When Co₈Ir₁₅Zn₉ [P3m1] is calculated with r²SCAN, the modulus of rigidity is 118 GPa and the tensile modulus is 304 GPa.

We ran GGA-PBEsol on CsNiV3O9 [P-6c2] and found that its modulus of rigidity is 25 GPa and its tensile modulus is 65 GPa.

We ran r²SCAN on Lu₃YS₆ [Fdd2] and found that its modulus of rigidity is 37 GPa and its tensile modulus is 90 GPa.

We ran r2SCAN+U on LiMg₃Ti₇PO₁₆ [P1] and found that its modulus of rigidity is 68 GPa and its tensile modulus is 177 GPa.

When BaCaMgWO₆ [P1] is calculated with r²SCAN, the modulus of rigidity is 77.7 GPa and the tensile modulus is 197 GPa.

We ran r2SCAN+U on SrCrO3 [P4/mmm] and found that its modulus of rigidity is 118 GPa and its tensile modulus is 293 GPa.

When Y₃RuTe₂ [C2/m] is calculated with r²SCAN, the modulus of rigidity is 31 GPa and the tensile modulus is 81 GPa.

We ran r²SCAN on RhZr4Te8 [P-3m1] and found that its modulus of rigidity is 33 GPa and its tensile modulus is 80 GPa.

We ran r2SCAN+rVV10 on CsSc₆Te₆Se₃ [P3̄1m] and found that its modulus of rigidity is 14 GPa and its tensile modulus is 36 GPa.

We ran r²SCAN on ZrGaAl [Cmmm] and found that its modulus of rigidity is 75 GPa and its tensile modulus is 183 GPa.

When Te₃SO₁₂ [P1̄] is calculated with r2SCAN+D4, the modulus of rigidity is 52 GPa and the tensile modulus is 117 GPa.

We ran r2SCAN+rVV10 on K5AgO2S [P4/mmm] and found that its modulus of rigidity is 12 GPa and its tensile modulus is 33 GPa.

We ran r²SCAN on CsLaCo₂Ni₂As₄ [P4̄m2] and found that its modulus of rigidity is 36 GPa and its tensile modulus is 89 GPa.

We ran r2SCAN+U+rVV10 on AgMnVO₄ [Pnma] and found that its modulus of rigidity is 36 GPa and its tensile modulus is 98 GPa.

When Y₂BiO₂ [I4/mmm] is calculated with r2SCAN+rVV10, the modulus of rigidity is 38 GPa and the tensile modulus is 99 GPa.

When Sr₂LaV₂O₇ [Cmcm] is calculated with r²SCAN, the modulus of rigidity is 83 GPa and the tensile modulus is 212 GPa.